Computed values

| compound | symmetry | system | functional | remark | result |
|---|---|---|---|---|---|
| tetragonal VRh8 | I4/mmm | (100) surface plane, d_slab = 8.0 Å | HSE06 | - | electron work function 4.27 eV |
| rhombohedral SrLa2RuO6 | R-3 | neutral missing lanthanum atom (v_La), 30-site supercell | r2SCAN | - | calculated max. energy gap near EF 1.004 eV; calculated energy gap between occupied and unoccupied states 1.004 eV |
| orthorhombic Fe4CoIr7 | Cmmm | - | PBEsol | not the ground state | magnetic moment 0.63 μ_B/atom |
| tetragonal LaMnFeSi2 | I-4m2 | - | MGGAC | - | magnetic moment 1.30 μ_B/atom |
| monoclinic AgSn2Bi | P21/m | - | PBEsol | - | mean density of states in a window of roughly ±0.4 eV centred on EF 0.451 states/eV per atom |
| YFe4Ge2 | - | (100)-oriented film, thickness ~7 Å, Pb replacing the outermost Ge atoms | HSE06 | - | mean density of states in a window of roughly ±0.2 eV centred on EF 0.425 states/eV per atom; spin polarization around the Fermi energy -8.12 %; maximum site-projected spin moment 3.043 μB |
| monoclinic Sc6Ru5Fe | C2/m | substitutional palladium impurity at the ruthenium site (Pd_Ru) (site 1 of 3), 1 out of 10 | r2SCAN | - | average of the 8 shortest interatomic distances from the doping site 2.821 angstrom; relative change in volume per atom 0.681 % |
| tetragonal Y5GaAl4 | P4/mmm | (110) surface plane, d_slab = 7.5 Å | PBEsol | - | mean density of states in a window of roughly ±0.2 eV centred on EF 1.071 states/eV per atom |
| cubic Mn4InCo7Si4 | Fd-3m | well-separated dopants | r²SCAN+rVV10 | doubtful | energy of the pair relative to the two isolated defects 0.054 eV |
| CrB-type HfPt | - | - | r2SCAN | - | mean density of states in a window of roughly ±0.4 eV centred on EF 0.453 states/eV per atom |
| triclinic NbGa5Se9 | P1 | well-separated dopants | PBEsol0 | - | calculated max. energy gap near EF 1.950 eV; calculated energy gap between occupied and unoccupied states 1.950 eV; net spin magnetic moment per cell 4 μB; maximum site-projected spin moment 1.277 μB |
| monoclinic Si6GeSn5 | Cm | neutral silicon antisite on the tin site (Si_Sn) (site 4 of 5), 36-atom cell, μi = μi(pure element) | PET-OMAD-S (machine-learned potential) | - | formation energy E_f -0.11 eV |